DFT results

[HSE03] rhombohedral SnBiSbTe4 (R3m), freestanding sheet, 1L: calculated band gap = 0.84 eV
[PW91] orthorhombic InAl2N3(110) (Cmc21), 14.7 Å slab (remark: doubtful: it includes the strain energy of another functional's geometry): surface energy σ = 1.94 J/m²
[PBEsol] CoCrCl6, sheet: CBM depth below vacuum = 5.33 eV
[PBE] Ge3Si3N8 (Pm), neutral Si vacancy (site 3 of 3), 28-atom cell (remark: doubtful): net μ_spin per cell = 1.945 μB, highest spin magnetic moment among all atomic sites = 0.605 μB
[LDA] tetragonal ordered LiGaSi0.5Ge0.5 (P-4m2) (remark: doubtful: it includes the strain energy of another functional's geometry): LiGaSi–LiGaGe mixing energy (F-43m endmembers as reference) = 1.598 meV per atom
[PBE] beta-NaFeO2-type LiInSe2(010), 12.8 Å slab: CBM depth below vacuum = 4.24 eV
[PBE] hexagonal WN (P-6m2): density of electronic states g(E) within roughly 0.4 eV on either side of the Fermi level = 0.521 states/eV per atom
[PBE] monoclinic Al4HfZrC5 (Cm), Al-site Ga (Ga_Al) (site 1 of 4), sublattice concentration 1/12: substitutional energy = 1.21 eV